Task: estimate the DFT (r2SCAN) result for O<sub>i</sub> in hexagonal tantalum disilicide (TaSi<sub>2</sub>) (P6<sub>2</sub>22) (other low-energy O position, 2 Si + 2 Ta coordination, distance to nearest ideal Si site 1.40 Å).
Answer: energy quantum of the softest of the three localised oxygen vibrations with the host held fixed 54 meV, energy quantum of the second-highest of the three localised oxygen vibrations with the host held fixed 73 meV and highest of the three localised-mode energies of oxygen (frozen host) 79 meV

Q: What does DFT (r2SCAN) give for O<sub>i</sub> in trigonal divanadium nitride (V<sub>2</sub>N) (P-31m) (most favorable position, O surrounded by 6 V and 2 N atoms)?
A: The energy quantum of the softest of the three localised oxygen vibrations with the host held fixed is 59 meV, the energy quantum of the second-highest of the three localised oxygen vibrations with the host held fixed is 59 meV and the highest of the three localised-mode energies of oxygen (frozen host) is 75 meV.

Task: estimate the DFT (r2SCAN) result for O trapped at a vacancy of Mo in MoSi2 (I4/mmm) (O next to 3 Si).
Answer: energy quantum of the softest of the three localised oxygen vibrations with the host held fixed 41 meV, energy quantum of the second-highest of the three localised oxygen vibrations with the host held fixed 47 meV and highest of the three localised-mode energies of oxygen (frozen host) 78 meV

Task: estimate the DFT (r2SCAN) result for O migration by the interstitial mechanism in NbSi2 (P6222) (at the highest saddle for diffusion within the (001) plane, O next to 2 Si and 2 Nb).
Answer: vibrational quantum of O for the lower of two modes orthogonal to the reaction coordinate (rigid host) 60 meV and higher vibrational energy ħω of O perpendicular to the migration path (host atoms fixed) 72 meV

Q: What does DFT (r2SCAN) give for oxygen interstitial migration in orthorhombic zirconium disilicide (ZrSi<sub>2</sub>) (Cmcm) (highest-energy transition state of (010) in-plane migration, O with 2 Si and 1 Zr neighbors)?
A: The vibrational quantum of O for the lower of two modes orthogonal to the reaction coordinate (rigid host) is 36 meV and the higher vibrational energy ħω of O perpendicular to the migration path (host atoms fixed) is 95 meV.